Computed values

Q: What does r²SCAN give for Ga<sub>5</sub>Zn<sub>2</sub> in No. 15?
A: The orbital-resolved DOS at E<sub>F</sub> for Zn 3d (eV⁻¹ per Zn atom) is 0.011, the orbital-resolved DOS at E<sub>F</sub> for Ga 4s (eV⁻¹ per Ga atom) is 0.10 and the orbital-resolved DOS at E<sub>F</sub> for Ga 4p (eV⁻¹ per Ga atom) is 0.26.